DFT results

crystal  symmetry  case  method  result
(11-20) ordered In0.2Ga0.2Al0.6As surface  R3m, #160  8.2 Å film  PBE  electron affinity 4.02 eV
ordered Zr$_{0.2}$Ti$_{0.8}$N  #71  O-for-N substitution (site 1 of 3), 20% O  r²SCAN  lattice constant a 3.043 Å; lattice constant b 4.344 Å; lattice constant c 15.30 Å; mean distance from the doped site to its 6 nearest neighbours 2.208 Å; change in volume per atom 0.201 %